compound & space group & system & functional & remark & result \\
\hline
Cu2SnS3 & Cc & Ni substituting for Cu (site 2 of 2), 1 in 12 & LDA & doubtful & total magnetic moment per cell 0.000 μ_B; maximum site-projected spin moment 0.000 μ_B \\
cubic InTi3N & Pm-3m, no. 221 & Fe_In, 1 in 8 & r2SCAN+rVV10 & doubtful: the moment doesn't fit the electron count, so bands are partly filled on this k-mesh & total magnetic moment per cell 5.145 μ_B; maximum site-projected spin moment 2.743 μ_B \\
zinc-blende GaAs & F-43m & Ir substituting for Ga, 1 in 16 & r2SCAN+rVV10 & - & total magnetic moment per cell 2 μ_B; maximum site-projected spin moment 0.847 μ_B \\
CaTa2O6 & C2/m & neutral Ca vacancy, 36-atom cell & GGA-PBEsol & - & total magnetic moment per cell 2 μ_B; maximum site-projected spin moment 0.182 μ_B \\
KH3Cu2S2O10 & C2/m & neutral S interstitial, 36-atom cell & r²SCAN & - & total magnetic moment per cell 4 μ_B; maximum site-projected spin moment 0.725 μ_B \\
pyrite-type SiN2 & - & Ga_N, 1 in 32 & SCAN & - & total magnetic moment per cell 2 μ_B; maximum site-projected spin moment 0.590 μ_B \\
rhombohedral MoMgF6 & R-3, no. 148 & Ta_Mo, 1 in 4 & r²SCAN & - & total magnetic moment per cell 7 μ_B; maximum site-projected spin moment 2.030 μ_B \\
paraguanajuatite (bismuth selenide) & - & C_Se (3-fold site), 4.76% C & mBEEF & doubtful: the moment doesn't fit the electron count, so bands are partly filled on this k-mesh & total magnetic moment per cell 1.824 μ_B; maximum site-projected spin moment 0.471 μ_B \\
Ba3Mn2WO9 & P-3m1 & Pt substituting for Mn, 1 in 4 & LDA & - & total magnetic moment per cell 13 μ_B; maximum site-projected spin moment 3.960 μ_B \\
In5Ga3Se5S3 & Cm & Cd substituting for In (site 3 of 5), 10% Cd & rev-vdW-DF2 & doubtful & total magnetic moment per cell 0.340 μ_B; maximum site-projected spin moment 0.019 μ_B \\
monoclinic Al3N2P & Cm, no. 8 & V_P[0] (site 1 of 2), 36-atom cell & r²SCAN & - & total magnetic moment per cell 1 μ_B; maximum site-projected spin moment 0.064 μ_B \\
trigonal chromium(III) selenide & P-31c, no. 163 & Co_Cr (site 2 of 3), 1 in 16 & HSE & doubtful: the result may owe much to the strain of another method's geometry & total magnetic moment per cell 45.02 μ_B \\
tetragonal FeLiCl4 & I-4, no. 82 & Zn_Li, 1 in 5 & GGA-PBEsol & - & total magnetic moment per cell 24 μ_B; maximum site-projected spin moment 3.659 μ_B \\
tetragonal MnK2Cl4Br2 & I4/mmm, no. 139 & In_Mn, 1 in 4 & OFR2 & doubtful: the moment doesn't fit the electron count, so bands are partly filled on this k-mesh & total magnetic moment per cell 9.33 μ_B; maximum site-projected spin moment 2.937 μ_B \\
monoclinic Ag3RuCa2O6 & C2/m, no. 12 & Zn_Ag (3-fold site), 1 in 9 & r²SCAN & not the ground state & total magnetic moment per cell 8 μ_B; maximum site-projected spin moment 1.720 μ_B \\
PoI4 & P-1 & S substituting for I (2-fold site), 1 in 24 & HLE16 & - & total magnetic moment per cell 0.995 μ_B; maximum site-projected spin moment 0.431 μ_B \\
orthorhombic ZnCd3S3Se & Amm2, no. 38 & Mn_Zn, 1 in 4 & r²SCAN & - & total magnetic moment per cell 5 μ_B; maximum site-projected spin moment 4.426 μ_B \\
rhombohedral MoWS4 & R3m, no. 160 & Al_Mo (site 2 of 2), 16.7% Al & LDA & doubtful & total magnetic moment per cell 0.001 μ_B; maximum site-projected spin moment 0.000 μ_B \\
monoclinic ZnN6 & C2, no. 5 & Tl_Zn, 1 in 4 & AM05 & - & total magnetic moment per cell 0.974 μ_B; maximum site-projected spin moment 0.219 μ_B \\
monoclinic CrScNa2O4 & P2/m, no. 10 & V_O[0] (6-fold site), 32-atom cell & AK13 & - & total magnetic moment per cell 12 μ_B; maximum site-projected spin moment 3.496 μ_B \\
monoclinic ZnNaSO4F & C2/c, no. 15 & V_Na[0], 32-atom cell & GGA-PBEsol & - & total magnetic moment per cell 1 μ_B; maximum site-projected spin moment 0.054 μ_B \\
Na4BeAlSi4O12Cl & I-4 & Cd substituting for Na, 1 in 8 & LDA & - & total magnetic moment per cell 1 μ_B; maximum site-projected spin moment 0.174 μ_B \\
triclinic MnCs3O3 & P1, no. 1 & V_Cs[0] (5-fold site), 28-atom cell & r2SCAN+rVV10 & - & total magnetic moment per cell 1 μ_B; maximum site-projected spin moment 3.187 μ_B \\
orthorhombic InMgBr3 & Pnma, no. 62 & Te_Br (1-fold site), 8.33% Te & SCAN & doubtful: the moment doesn't fit the electron count, so bands are partly filled on this k-mesh & total magnetic moment per cell 0.600 μ_B; maximum site-projected spin moment 0.247 μ_B \\
SrAuO2 & C2/m & P substituting for O (4-fold site), 1 in 12 & GGA-PBEsol & - & total magnetic moment per cell 1 μ_B; maximum site-projected spin moment 0.318 μ_B \\
M-type yttrium tantalate & - & H_O (3-fold site), 1 in 16 & r²SCAN & - & total magnetic moment per cell 1 μ_B \\
trigonal MoWTa2S8 & P3m1, no. 156 & substitutional vanadium on the Ta site (site 1 of 2), 1 in 6 & HISS & doubtful: the run may have ended in a false, metastable or unconverged electronic or spin state & total magnetic moment per cell 5.868 μ_B \\
rhombohedral Al6BP7 & R3m, no. 160 & V_Al[0] (site 5 of 6), 56-atom cell & r²SCAN & doubtful: the moment doesn't fit the electron count, so bands are partly filled on this k-mesh & total magnetic moment per cell 1.222 μ_B; maximum site-projected spin moment 0.389 μ_B \\
rhombohedral Al7P5As2 & R3m, no. 160 & Ge_As (site 1 of 2), 1 in 8 & LDA & doubtful: the moment doesn't fit the electron count, so bands are partly filled on this k-mesh & total magnetic moment per cell 0.555 μ_B; maximum site-projected spin moment 0.215 μ_B \\
orthorhombic MnRbFrF5 & Pmmm, no. 47 & Co_Mn, 1 in 4 & GGA-PBEsol & - & total magnetic moment per cell 0.000 μ_B; maximum site-projected spin moment 3.268 μ_B \\
monoclinic Al5GaN5P & Cm, no. 8 & V_Al[0] (site 2 of 5), 36-atom cell & LAK & - & total magnetic moment per cell 1 μ_B; maximum site-projected spin moment 0.287 μ_B \\
triclinic PdSi7O16 & P1, no. 1 & middle pair & GGA-PBEsol & - & total magnetic moment per cell 2 μ_B; maximum site-projected spin moment 0.685 μ_B \\